Computed values

r2SCAN+rVV10 gives monoclinic Ba2Cd2Sb4Th (space group #12) a m_h at 5° to [001] of 0.21 m₀, a hole eff. mass (b direction) of 0.49 m₀ and an effective mass of holes at 5° to the bc-plane normal of 0.85 m₀.
DFT-r2SCAN predicts that Nb2S (space group C2/m) has a L* (CIELAB colour) of 78, a CIE 1976 a* coordinate of 0.00, a b* of 3 and a CIE 1976 a,b chroma of 3.
r2SCAN+rVV10 gives rhombohedral LiNaPRb (space group #160) a ΔE_f of -0.5 eV/atom.
DFT-r2SCAN predicts that HfCoIrGa (space group F-43m) has an optical absorption per unit volume of a small spherical particle in water between 400 and 700 nm of 8.7 μm²/μm³ and an optical absorption per unit volume of a small spherical particle in water between 700 and 1350 nm of 6.2 μm²/μm³.